Simulation summary

Al(CH3)3Cl adsorbed on Al-terminated NiAl(100) | rev-vdW-DF2 (remark: a bond is so stretched that an adsorbate may be little more than its pieces; some starts fell apart, so it may be short-lived) | minimum adsorbate–surface Al–Ni distance: 2.58 Å | shortest aluminum-aluminum bond from adsorbate to surface: 2.64 Å | minimum adsorbate–surface C–Al distance: 2.13 Å | minimum adsorbate–surface Cl–Al distance: 2.24 Å | longest Al-C bond length in the adsorbate: 2.28 Å